## cyclo[CH2CH2CH2CH2CH2CH2]* on Al-terminated RuAl(100)
rev-vdW-DF2 results
remark: this method missed its lab check
E_ads (negative if bound): -0.43 eV
formation energy ΔEf with respect to gaseous CH4 and H2: 3.39 eV

## bare Mo(110) surface, C atom (bonded to 2 O and C, and to Mo of the surface) of intact adsorbed tBuCOOH, coverage 0.89 per nm²
PBEsol ΔSCF on r2SCAN+rVV10 geometries results
remark: its lab check passed, but had no case like this
binding energy Eb of the carbon 1s level with respect to the Fermi energy after calibration to one experimental line: 286.57 eV

## m-HfO2, complex of the O vacancy and Hf-site Ti, charge +2, on the O site with 3 Hf at 2.04 to 2.14 Å
r2SCAN results
net atomic charge from Bader analysis for one O atom 1.9 Å from the center of the defect: -1.27 e
net atomic charge from Bader analysis for one O atom 2.0 Å from the center of the defect: -1.23 e
net atomic charge from Bader analysis for one O atom 2.2 Å from the center of the defect: -1.31 e
net atomic charge from Bader analysis for one O atom 2.3 Å from the center of the defect: -1.33 e
net atomic charge from Bader analysis for one Hf atom 2.8 Å from the center of the defect: 2.62 e
mean Bader charge on 2 O atoms at 2.9 Å from the defect centre: -1.29 e

## zinc-blende SiGe in F-43m, C on Si's site next to a vacancy of Si, an ordered alloy, charge -1, spin 1/2, about Cs symmetry, nucleus: C with 4 Ge at 2.07 to 2.09 Å, part of the defect, 4.51 Å from the atom with the most spin
DD-PBE0 on HSE06 geometries results
remark: the ground state is unsure; may be spin-contaminated; rough, as it's sensitive to the k-mesh
A_iso(¹³C): -9.09 MHz
b(¹³C) (where A∥ = a + 2b): -0.78 MHz

## non-crystalline InGaZnO4 formed by cooling at 3 kelvin per picosecond, O atom (bonded to 3 In and 1 Zn at 1.98 to 2.19 Å), defect-free, quenched sample 7
LAK on r2SCAN geometries results
remark: such values missed their lab check; a learned potential made the glass
¹⁷O C_Q: 1.04 MHz

## an extra F atom in amorphous Ru50Ta50, mean over cells, no tunneling
RPBE + harmonic transition-state theory on rescaled r2SCAN geometries and vibrations results
remark: not checked against measurements; a saddle's energy may be too low, if the glass itself settled; for H in metallic glasses such barriers are mostly above the measured ones; a learned potential made the glass; may be off by several orders of magnitude
log10 of the diffusion coefficient in m²/s at 25 °C: -33.9
log10 of the diffusion coefficient in m²/s at 100 °C: -28.4
log10 of the diffusion coefficient in m²/s at 400 °C: -18.7

## peroxide defect (q = +2) formed by hole self-trapping in amorphous In-Ga oxide with In:Ga = 2:1, on atoms within a few Å of an O site at the top of the valence band, originally bonded to In at 2.14 Å, In at 2.19 Å, In at 2.20 Å, In at 2.27 Å
HSE06 results
remark: a learned potential made the glass; not checked against measurements, and a related check on crystals missed; a single hole may be bound too weakly; one site in one model
correlation energy U: -0.77 eV

## c-[C(CHCH2)CHCHCHCH]* + O* → c-[C(CHCH)CHCHCHCH]* + OH* on Co(0001)
r2SCAN+rVV10//rev-vdW-DF2 results
remark: not checked against measurements
ΔE of reaction with adsorbates at infinite separation: 0.02 eV